an O vacancy with added H near the interface of amorphous HfO2 on amorphous InGaZnO4, 5.7 Å into the amorphous HfO2 from interface 1 | DFT-HSE06 (remark: one site in one model; a lower structure may be missing; the passivant doesn't stay bonded at the defect; includes a wider rearrangement of the stack; not checked against measurements) | binding energy (positive if bound) relative to interstitial H 5.6 Å into the amorphous HfO2 (Fermi level at the VBM of amorphous InGaZnO4) 0.13 eV | binding energy (positive if bound) relative to interstitial H 5.6 Å into the amorphous HfO2 (Fermi level at mid-gap of amorphous InGaZnO4) 0.13 eV | binding energy (positive if bound) relative to interstitial H 5.6 Å into the amorphous HfO2 (Fermi level at the CBM of amorphous InGaZnO4) 0.13 eV